compound; space group; system; functional; result; experimental value
Ni3Zn; P4/mmm; -; DFT (PBEsol); "density of states within about 0.2 eV of the Fermi energy 1.290 states/eV per atom; average band velocity magnitude at EF 2.239 10⁵ m/s; spin polarisation near the Fermi level -58.83 %; largest local magnetic moment (spin contribution) 0.480 Bohr magnetons"; -
hexagonal TiAuZn; P6_3/mmc, hexagonal; -; DFT (PBEsol); "density of states within about 0.2 eV of the Fermi energy 0.585 states/eV per atom; G_VRH 47.77 GPa; E_Hill 129.0 GPa; orientationally averaged unscreened plasma frequency 3.861 eV; intraband plasma frequency ωp (E ∥ ab) 3.071 eV; intraband plasma energy for polarisation parallel to the c axis 5.086 eV"; -
cubic RbTaF3; Pm-3m, cubic; biaxial ε∥ = -2.25%, (001) plane; rMGGAC; density of states within about 0.2 eV of the Fermi energy 0.999 states/eV per atom; -
tetragonal Sr4CoCuAg2N2; I4/mmm, tetragonal; -; BEEF-vdW; "density of states within about 0.2 eV of the Fermi energy 0.447 states/eV per atom; spin polarisation near the Fermi level -20.62 %; largest local magnetic moment (spin contribution) 1.459 Bohr magnetons"; -
Sc5RuAl4; P4/mmm; -; DFT (PBEsol); "density of states within about 0.2 eV of the Fermi energy 0.388 states/eV per atom; G_VRH 52.77 GPa; E_Hill 133.2 GPa; elastic constant C11 143.1 GPa; elastic constant C12 70.53 GPa; elastic constant C13 79.26 GPa"; -
Heusler Co2MnGa; Fm-3m, cubic; biaxial ε∥ = +1%, (111) plane; HSE06 hybrid DFT; "density of states within about 0.2 eV of the Fermi energy 0.260 states/eV per atom; spin polarisation near the Fermi level -4.29 %; largest local magnetic moment (spin contribution) 4.022 Bohr magnetons"; unstrained Co2MnGa (L21, Fm-3m): ordered moment = 3 μB (for Mn)
hcp metallic silver; -; -; DFT-LDA; "density of states within about 0.2 eV of the Fermi energy 0.270 states/eV per atom; average band velocity magnitude at EF 13.74 10⁵ m/s"; -
cubic RhGa3; Pm-3m, cubic; -; r2SCAN meta-GGA; density of states within about 0.2 eV of the Fermi energy 0.563 states/eV per atom; -
tetragonal BaNiPF; P4/nmm, tetragonal; -; WC; density of states within about 0.2 eV of the Fermi energy 0.415 states/eV per atom; -
cubic TiNi4Au; F-43m, cubic; -; DFT (PBEsol); "density of states within about 0.2 eV of the Fermi energy 0.648 states/eV per atom; G_VRH 101.6 GPa; E_Hill 263.4 GPa; elastic constant C11 333.4 GPa; elastic constant C12 157.4 GPa; elastic constant C44 111.7 GPa"; -
tetragonal Ta2CO; P4/mmm, tetragonal; constrained to the Zr2CO lattice; DFT (PBEsol); "density of states within about 0.2 eV of the Fermi energy 0.539 states/eV per atom; average band velocity magnitude at EF 5.983 10⁵ m/s"; -
tetragonal Pt5AgSi; P4/mmm, tetragonal; -; DFT-LDA; density of states within about 0.2 eV of the Fermi energy 0.756 states/eV per atom; -